Calculated properties

CuNi2TeO6 in R3
functional: PBEsol
DOS within ~0.4 eV of E_F: 0.442 states/eV per atom
spin polarisation near the Fermi level: -56.68 %
maximum local spin moment: 1.397 μ_B

monoclinic Zn₂Fr₂Te₃(010) in C2/m, 4.5 Å thick
functional: r²SCAN+D3(BJ)
remark: doubtful: the cells may differ in a second way, such as a distortion that only some of them made, so their differences needn't come from the stated change
surface energy γ: 0.22 J m⁻²

orthorhombic AuSr₂(001) in Pnnm, 9.0 Å thick
functional: optB88-vdW
remark: doubtful: it includes the strain energy of another functional's geometry
surface energy γ: 0.60 J m⁻²

tetragonal GaInAsSb(110) in P4mm, 10.8 Å thick
functional: HSE06
DOS within ~0.2 eV of E_F: 0.195 states/eV per atom

LaCu3Ga4 in P4/mmm, neutral H interstitial, 32-atom cell, from the pure elements
functional: PBEsol
energy of formation: -0.32 eV

TaNi2Al in Fm-3m
functional: HSE06
remark: doubtful: it includes the strain energy of another functional's geometry
formation energy per atom: -0.49 eV/atom

tetragonal ZnCuLa₄(110) in P4/mmm, 5.2 Å thick
functional: WC
calculated band gap E_g: 0.00 eV

trigonal CoScCs₂Br₆(10-10) in P-3m1, 13.1 Å thick
functional: HSE06
conduction band minimum below the vacuum level: 2.05 eV

hexagonal GaNiV(11-20) in P6₃/mmc, 4.1 Å thick
functional: HSE06
DOS within ~0.2 eV of E_F: 0.745 states/eV per atom

triclinic ZrSc₄O in P-1, neutral Zr self-interstitial, 36-site supercell, all Δμ = 0 relative to the elemental phases
functional: r²SCAN+SOC
remark: doubtful: it includes the strain energy of another functional's geometry
energy of formation: 2.30 eV

hexagonal tricopper silicide(0001) in P6₃/mmc, 8.1 Å thick
functional: r²SCAN+D4
DOS within ~0.2 eV of E_F: 0.263 states/eV per atom

tetragonal MoCs₂Cl₄Br₂ in I4/mmm, Rb atom occupying a Cs lattice site, 1 out of 8
functional: PBEsol+DMFT
largest lasting magnetic moment of any d shell in the paramagnetic regime: 1.877 μ_B
max. d-shell μ_inst: 2.284 μ_B